First-principles data

trigonal Co2AlSi2 (space group P-3m1, No. 164), point defect Cl_i
functional: r2SCAN meta-GGA
volume that one added Cl atom takes up: 16.6 Å³
change of the cell's net moment with one Cl atom added: 0.71 μB

α-ferric oxide
functional: r²SCAN+rVV10
net magnetic moment: 0.00 μB/atom
lab value: saturation moment per atom 0.002 μB (α (hematite), in a saturating field, along perpendicular to [111], weak ferromagnetic moment of canted antiferromagnet)

orthorhombic Mg2Rh3Si (space group Cmmm, No. 65), (010)-oriented surface
functional: r2SCAN meta-GGA
surface energy: 1.62 J/m2

orthorhombic Ni3(BO3)2 (nickel orthoborate) (space group Pnnm, No. 58)
functional: r²SCAN+U
bulk modulus: 168 GPa

monoclinic CuNb3O8 (space group P21/c, No. 14)
functional: r²SCAN, for its lowest face
surface energy: 0.72 J/m²
ionisation energy of the face: 6.64 eV

MnZr27Te26 (space group P-6m2)
functional: r2SCAN meta-GGA
largest atomic moment: 3.83 μB
magnetisation: 0.00 T
size of the spin polarisation at Fermi level: 0.00 %
lead of parallel spins over the best other order: -7 meV per magnetic atom

orthorhombic Ba2La2Se5 (space group Cmce, No. 64), (010)-oriented surface
functional: r2SCAN meta-GGA
surface energy: 0.56 J/m2

monoclinic Pd13Al2 (space group C2/m, No. 12), (511)-oriented surface
functional: r2SCAN meta-GGA
surface energy: 1.50 J/m2

orthorhombic AsS (arsenic monosulfide) (space group Pbcn, No. 60), point defect C_i
functional: r²SCAN+rVV10, against HSE06's band edges
defect's acceptor level, above the valence-band top: 0.71 eV
defect's deepest level, from the nearer band edge: 0.49 eV

cubic Ni2FeO4 (space group Fd-3m, No. 227), (100)-oriented surface, slab: large
functional: r2SCAN meta-GGA
adsorption energy of H2O by r2SCAN: -1.06 eV

rhombohedral Zr3NbC4 (space group R-3m, No. 166)
functional: the RPA on formation and cohesion (on r²SCAN's orbitals)
remark: from hcp Zr
formation energy by the RPA: -0.94 eV per atom

monoclinic Cu2CdSiSe3S (space group Cm, No. 8)
functional: r2SCAN meta-GGA
volume: 21.5 Å³/atom

orthorhombic LaSnH (space group Cmcm, No. 63)
functional: r2SCAN meta-GGA
formation energy: -0.83 eV/atom

4Ha-niobium diselenide
functional: r²SCAN+rVV10
shear modulus: 26 GPa
Young's modulus: 66 GPa

monoclinic SrLaMnTaO6 (space group P21, No. 4)
functional: HSE06 hybrid DFT
theoretical band gap: 4.00 eV

hexagonal HfMoN2 (space group P63/mmc, No. 194)
functional: r2SCAN meta-GGA
volume: 10.9 Å³/atom